We ran GW (G0W0@PBE) on galena (lead sulfide) and found that its calculated smallest direct gap is 0.620 eV. Experimentally, PbS (Fm-3m) has a smallest direct gap of 0.41 eV (rocksalt, 300 K, direct).
We ran HSE03 on delafossite CuAlO2 (space group R-3m) and found that its calculated smallest direct gap is 3.783 eV.
When zinc-blende cadmium selenide (ε_biax = +0.5% in the (001) plane) is calculated with HSEsol, the calculated smallest direct gap is 1.409 eV. Experimentally, unstrained CdSe (sphalerite, F-43m) has a band gap of 1.7 eV (300 K, direct).
We ran DFT (PBEsol) on cubic VCoSi (space group No. 216) and found that its calculated smallest direct gap is 0.999 eV.
We ran HSE06@PBE on rock-salt sodium fluoride (space group No. 225) (pressure: 1.5 GPa) and found that its calculated smallest direct gap is 8.682 eV. In experiments on NaF (Fm-3m) at ambient pressure, the band gap is 11.5 eV (approximate value).
We ran DFT (PBEsol) on YAuO2 (space group P63/mmc) and found that its calculated smallest direct gap is 2.616 eV.
When GaBAs2 (space group R3m) (-1.5% uniaxial strain along [0001]) is calculated with AM05, the calculated smallest direct gap is 0.365 eV.
When InGaP2 (space group P3m1) is calculated with WC, the calculated smallest direct gap is 0.584 eV. Measurements on Ga0.5In0.5P (alloy, F-43m) find a band gap of 1.98 eV.
We ran GLLB-SC on NaCl-type strontium selenide ([001], [110] shear strain component = +2.25%) and found that its calculated smallest direct gap is 4.749 eV. In the lab, unstrained SrSe (NaCl structure, Fm-3m) shows a smallest direct gap of 4.47 eV (2 K, at X).
When delafossite LaCuO2 is calculated with HSEsol, the calculated smallest direct gap is 4.077 eV.
We ran GW (G0W0@PBEsol) on rock-salt magnesium selenide (uniaxial strain ε = -1.5% along [110]) and found that its calculated smallest direct gap is 3.805 eV. In the lab, unstrained MgSe (zincblende, F-43m) shows a band gap of 4.0 eV.
We ran PBE0 on zinc-blende cadmium telluride (space group No. 216) and found that its calculated smallest direct gap is 2.050 eV. Experimentally, it has a band gap of 1.4 eV (zincblende).